Simulation summary

Compound & Space group & System & Method & Remark & Result \\
\hline
the reaction cyclo[C(CH3)N(CH3)SiHN(CH3)]* → SiHN(C(CH3)(NCH3))(CH3)* on Ni(111) & - & - & RPBE//rev-vdW-DF2 & a lower path, on which other bonds change too, may exist & activation barrier from the adsorbed reactant 0.30 eV \\
clean Ta(110) slab & - & 0.92 nm² cell & rev-vdW-DF2//r2SCAN+rVV10 & - & work function 4.93 eV \\
CdTe & F-43m, No. 216 & in uniaxial strain normal to (100), lateral lattice held & RPBE & not checked against measurements; in r2SCAN an instability sets in before the peak & ideal strength in uniaxial strain (first peak of the true stress) 8.76 GPa; engineering tensile strain at the peak stress 45 % \\
GaN & - & complex formed by F incorporated on the N sublattice and F incorporated on the N sublattice, charge +1, spin 1/2, about C1 symmetry, nucleus: Ga with 3 N at 1.97 to 1.99 Å and 1 Ga at 2.51 Å, 3.13 Å from the atom with the most spin & DD-PBE0 on HSE06 geometries & this charge is never the stable one & net spin on the atom (in its Voronoi cell) 0.052 electrons \\
a bilayer of GaSe-type Ga2SeTe (Te-Ga-Ga-Se from the bottom) on GaSe-type Ga2SeTe (Se-Ga-Ga-Te from the bottom) sliding from AbbA BccB to AbbA CaaC stacking & - & sites lettered from the bottom, anions in capitals & rev-vdW-DF2 & not checked against measurements; sensitive to the choice of valence shells & energy of a shear domain wall (Frenkel-Kontorova model) 0.686 eV/nm; energy of a tensile domain wall (Frenkel-Kontorova model) 1.096 eV/nm; width of a tensile domain wall (Frenkel-Kontorova model) 6.30 nm \\
α-cristobalite SiO2(101) with 4.9 single silanols per nm² & - & reaction O-H* + Ge2H6 → O-GeH3* + GeH4 (first ligand exchange; GeH3 = germyl), 1.63 nm² cell & transition-state theory on rev-vdW-DF2//r2SCAN+rVV10 & r2SCAN+rVV10 missed its lab check on barriers & log10 of the rate of crossing the barrier in s⁻¹ (from the gas at 1 Torr, per free site, 100 °C) -19.7; log10 of the rate of crossing the barrier in s⁻¹ (from the gas at 1 Torr, per free site, 200 °C) -15.4; log10 of the rate of crossing the barrier in s⁻¹ (from the gas at 1 Torr, per free site, 300 °C) -12.5; log10 of the rate of crossing the barrier in s⁻¹ (from the gas at 1 Torr, per free site, 400 °C) -10.5; log10 of the rate constant of crossing the barrier in s⁻¹ (from the adsorbed state, 100 °C) -12.6; log10 of the rate constant of crossing the barrier in s⁻¹ (from the adsorbed state, 200 °C) -7.5 \\
the reactant complex of the gas-phase addition MoO2(acac)2 + BCl3 → MoO(BCl2O)(acac)2Cl & - & singlet; acac: acetylacetonate & PW6B95-D3(BJ)//ωB97X-D3(BJ) (ωB97X-V for some structures) & not checked against measurements & enthalpy at 298 K relative to the separated reactants -83.0 kJ/mol \\
bare ruthenium (0001) substrate & - & band of the in-plane vibration of H bonded to three Ru (2 modes per cell) at the reacting site after the step Pt(MeCp)Me3 → C9H15Pt* + H* (Pt(MeCp)Me3 dissociates at a C-H bond of the ring's methyl), 1.0 nm² cell & r2SCAN+rVV10 & such values missed their lab check in r2SCAN+rVV10; the product may have lower forms & harmonic wavenumber (intensity-weighted mean) 727 cm-1; harmonic wavenumber with D in place of H 514 cm-1 \\
a-InGaZnO4 with 6.9 surface OH sites per nm² & - & band of the wag of SiH2 bonded to two O (mixed with the antisymmetric Si-O stretch of O bonded to Ga and Si; one mode per cell) at the reacting site after the step O-H* + O-SiH3* → (O)2SiH2* + H2 (earlier: SiH3(NiPr2) binds at O-H and loses NiPr2 as HNiPr2), 1.2 nm² cell & r2SCAN+rVV10 & such values missed their lab check in r2SCAN+rVV10; one small patch, and a learned potential made the glass; the product may have lower forms & harmonic wavenumber 938 cm-1 \\
interstitial S atom in the subsurface layers of the Al/Ru-terminated RuAl(110) slab & - & 1.3 S atoms/nm², most stable site up to 2.15 Å deep & rev-vdW-DF2 & metastable, as a structure with a displaced host atom lies over 1 eV lower & vibrational frequency of S in the fixed host (lowest of three modes) 401 cm⁻¹; vibrational frequency of S in the fixed host (middle of three modes) 423 cm⁻¹; vibrational frequency of S in the fixed host (highest of three modes) 466 cm⁻¹ \\
gas-phase dissociative ionization e⁻ + YH(NEtMe)2 → YH(NEtMe)⁺ (rearranged) + NEtMe + 2 e⁻ & - & - & PBE0-D3(BJ)//ωB97X-D3(BJ) & not checked against measurements & thermochemical threshold energy at 0 K 8.91 eV \\
O vacancy with added NH near the interface of SiO2 on the polar faces of 4H-SiC (model 3) & - & 0.8 Å into the amorphous SiO2 from interface 1, the Si face, (0001), of 4H-SiC against SiO2 & HSE06 & one site in one model & net spin moment (charge state 0) 0.00 μB \\
transition state of the gas-phase ligand exchange Mo(N(CH3)2)4 + Si2H6 → MoH(N(CH3)2)3 + CH3N(CH3)SiH2SiH3 & - & singlet path & ωB97X-D3(BJ) & - & Si-N distance (forming bond) 1.91 Å; Si-N Mayer bond order (forming bond) 0.64 \\
bixbyite In2O3 & - & Si incorporated on the O sublattice, charge +4, Si relaxed off the site, like an interstitial beside a vacancy, no free-carrier scattering, 1e20 defects/cm³ & PBEsol (partly with r2SCAN force constants) + T-matrix and Boltzmann transport & the same calculation in r2SCAN missed its lab check on dopants that give free carriers; the defect's scattering is probably a little low & lattice thermal conductivity at 300 K (with only the defect's force-constant change) 5.93 W/(m K) \\
zinc-blende-type GaN alloyed with Be and Ge at cation fractions of 25% and 25%, respectively & - & stress-free, one quasi-random Ga24Be12Ge12N48 cell & r2SCAN+rVV10 & - & effective coordination number of N 3.9; mean bond length of N 1.877 Å \\
the gas-phase ligand exchange TaH2Br3 + AlH3 → TaH3Br2 + AlH2Br & - & - & transition-state theory with Eckart tunneling on PW6B95-D3(BJ)//ωB97X-D3(BJ) & not checked against measurements; in ωB97M-V at 300 °C it's limited by collisions, so only an upper bound; overstated, as the saddle lies below the reactants; the pair may be trapped as a complex & log10 of the rate constant in cm³ molecule⁻¹ s⁻¹ (100 °C, high-pressure limit) -9.4; log10 of the rate constant in cm³ molecule⁻¹ s⁻¹ (200 °C, high-pressure limit) -9.3; log10 of the rate constant in cm³ molecule⁻¹ s⁻¹ (300 °C, high-pressure limit) -9.3; log10 of the rate constant in cm³ molecule⁻¹ s⁻¹ (400 °C, high-pressure limit) -9.3 \\
dissociation of adsorbed SiH2OCH(CH3)2 into adsorbed CH3CH(CH3)O and SiH2 on Si/Ti-terminated C54-TiSi2(131) (axis setting a < b < c) & - & - & RPBE//rev-vdW-DF2 & - & activation barrier from the adsorbed reactant 0.19 eV \\
V_Ge close to the interface between pseudomorphic Ge and Si(001) & - & 8.0 Å into the Ge from interface 1, at a site bonded to 4 Ge & r2SCAN & one site in one model; the same calculation in HSE06 missed its lab check & transition level above valence band of Ge (-1/-2) 0.06 eV \\
diamond cubic Si & Fd-3m & Al on Si's site next to Al on Si's site, net spin 0 μB at charge 0 and 1 μB at charge -1 & r2SCAN & such energies were too low in their lab check & vertical emission energy if radiative (electron capture at charge 0) 0.36 eV; vertical photoionization energy (electron release from charge -1) 0.64 eV; vertical emission energy if radiative (hole capture at charge -1) 0.14 eV; vertical photoionization energy (hole release from charge 0) 0.41 eV \\
the reactant complex of the gas-phase protolysis Ti(NH2)3Cl + NH3 → Ti(NH2)4 + HCl & - & singlet & ωB97M-V//ωB97X-D3(BJ) & not checked against measurements & enthalpy at 298 K relative to the separated reactants -39.5 kJ/mol \\
a-In–Ga–Zn–O with cation ratio In:Ga:Zn = 1:4:1 & - & O atom (bonded to 1 In, 2 Ga and 1 Zn at 1.95 to 2.33 Å), defect-free, quenched sample 7 & r2SCAN & such values missed their lab check; a learned potential made the glass & quadrupole coupling C_Q of ¹⁷O 1.49 MHz; field-gradient asymmetry η 0.72 \\
a-GeS2 & - & reaction S-S + CH3OH → S-OCH3 + H-S of one molecule with one S-S bond, at one 2.05 Å bond picked as typical, with the attacked S bonded to 1 S and 1 Ge, and the leaving S to 1 S and 1 Ge at an angle of 101° to the bond & rev-vdW-DF2 on r2SCAN+rVV10 geometries & the same calculation in r2SCAN+rVV10 missed its lab check on reaction energies; a learned potential made the glass & reaction energy (from the free gas and the empty glass, negative if favourable) 0.72 eV \\
reaction CH3* → CH2* + H* on Si-terminated NbSi2(10-12) precovered with 7.8 CH3 per nm² & - & 1.53 nm² cell & harmonic transition-state theory on RPBE//rev-vdW-DF2 & the surface itself rearranges; an adsorbed state may be short-lived; the layer rearranges into a higher form than its reference, and a lower one may exist; may include a further rebuilding of the surface & log10 of the backward rate constant in s⁻¹ (300 °C, per site at unit coverages) 6.5 \\
TiN/Al0.67Sc0.33N/TiN stack in short circuit ((0001)-oriented wurtzite film, Ti-terminated (111) electrodes) & - & 8 cation planes thick, ordered alloy with zigzag chains of the rarer cation, rock-salt TiN strained to fit the film, abrupt single-domain model, with Al in place of all the outermost cations at its top interface, polarized away from the top interface & LDA on r2SCAN+rVV10 geometries & not checked against measurements; the electrode is strained by up to 5.6% & out-of-plane electric field in the film (negative if it opposes the polarization) 5.9 MV/cm \\
3-atom niobium nucleus on the surface of monolayer MoTe2 & - & lowest form found, unreacted with the surface & rev-vdW-DF2 & the same calculation in r2SCAN+rVV10 missed its lab check; the program warned about an electronic state & energy per atom relative to the bulk metal 3.09 eV; binding energy per atom against free atoms (positive if bound) 4.26 eV \\
HfZrO4 & Pc, No. 7 & complex formed by Ta incorporated on the Hf sublattice and a H interstitial, polar orthorhombic phase, Hf and Zr in alternate (001) planes, charge -1, C1 symmetry, local vibrational mode: the 3rd highest of 3 & PBEsol at r2SCAN's lattice & - & harmonic wavenumber 938 cm-1 \\
amorphous gallium zinc oxide with an atomic Ga:Zn ratio of 5:1 & - & Ga atom (bonded to 5 O; 3.49 Å from the defect) at an O vacancy holding one H (charge +1; as H on metal; the missing O was bonded to 3 Ga and 1 Zn; nearest metals Ga at 1.7 Å, Ga at 2.1 Å, Ga at 2.3 Å, Zn at 2.8 Å and Ga at 3.5 Å) & r2SCAN & such values missed their lab check; a learned potential made the glass & quadrupole coupling C_Q of ⁷¹Ga -12.7 MHz; field-gradient asymmetry η 0.41 \\
Ruddlesden-Popper Sr4Ti3O10 with 1 K for Sr and 1 Ta for Ti in 2 formula units & - & lowest arrangement found, stress-free, space group C2, the ideal Ruddlesden-Popper cell's axes a ≤ b & PBEsol & the same calculation in r2SCAN+rVV10 missed its lab check; the cell is polar, so this may be a frozen ferroelectric's response & soft-mode frequency along a 104 cm-1; soft-mode frequency along b 102 cm-1; soft-mode frequency along c 232 cm-1; soft-mode share of the ionic permittivity along a 0.13; soft-mode share of the ionic permittivity along b 0.10; soft-mode share of the ionic permittivity along c 0.12 \\
Bi atom inserted into amorphous Ti37Al27C36 & - & relaxed from the largest voids, mean over sites & PBEsol on r2SCAN geometries & the same calculation in r2SCAN missed its lab check; a learned potential made the glass; other atoms move most in some hops; an estimate, as the glass settled further at some sites; single hops understate the barrier to diffusion & solution energy at the easiest hop's saddle (against bulk Bi) 3.09 eV \\
GaN (wurtzite), Ca content 16.7% and Zr content 16.7% of cation sites & - & (0001) film at 0% biaxial strain, one quasi-random Ga32Ca8Zr8N48 cell, lowest unconstrained path found for polarization reversal in 48 formula units & r2SCAN & not checked against measurements & switching barrier 61.1 meV per formula unit \\
a-In–Ga–Zn–O with cation ratio In:Ga:Zn = 1:3:2 & - & O atom (bonded to 1 Ga and 2 Zn; 3.43 Å from the defect) at interstitial H (charge +1; as a hydroxyl; nearest metals Ga at 2.4 Å, Zn at 2.6 Å, Ga at 2.7 Å, Ga at 2.9 Å and Zn at 3.0 Å) & HSE06 on r2SCAN geometries & such values missed their lab check; a learned potential made the glass & quadrupole coupling C_Q of ¹⁷O 4.84 MHz \\
h-BN & P6_3/mmc, No. 194 & complex formed by a N-on-B antisite defect and a H interstitial, at the measured lattice, charge -2, spin 1/2, about C1 symmetry, nucleus: B with 4 N at 1.53 to 1.56 Å, 1.56 Å from the atom with the most spin & r2SCAN on HSE06 geometries & - & quadrupole coupling eQVzz/h of ¹¹B 0.74 MHz; net spin on the atom (in its Voronoi cell) -0.002 electrons \\